First-principles data

1. In₄Se₃ (100) grown on Ga₂Te₅ (101): r²SCAN+rVV10 separation work 0.66 J/m², shortest interatomic distance across the interface 2.46 Å, interface dipole 0.30 eV
2. P-421c Pd4Se(110) on P42/mnm TaO2(100): r²SCAN+rVV10 separation work 1.57 J/m², shortest interatomic distance across the interface 2.11 Å, ΔΦ (Pd₄Se relative to TaO₂) 0.34 eV
3. TaC (100) grown on orthorhombic perovskite BaTiO₃ (100): r²SCAN+rVV10 (remark: this method failed a lab check: work of separation) separation work 1.49 J/m²
4. Cu (111) grown on GeS (100): r²SCAN+rVV10 (remark: this method failed a lab check: work of separation) separation work 1.11 J/m²